Calculated properties

* Rh2AlGaGe in Cm: PET-OMat-S (machine-learned potential) volume 16 Å³ per atom
* LuHf$_2$In$_5$ in No. 65: PET-OMAD-S (machine-learned potential) volume 22 Å³ per atom
* CaCuSn in P4/nmm: PBEsol volume 23 Å³ per atom
* NaAg$_3$ZrS$_4$ in No. 215: HSE06 volume 26 Å³ per atom
* Rb2AuCl in R-3m: PET-MAD-S 1.6 (machine-learned potential) volume 39 Å³ per atom
* In$_4$AlSb$_5$ in No. 119: r²SCAN+rVV10 volume 33 Å³ per atom
* CaSc$_2$In$_3$ in No. 123: PBEsol volume 23 Å³ per atom
* Al$_2$SiTe in No. 122: r2SCAN volume 26 Å³ per atom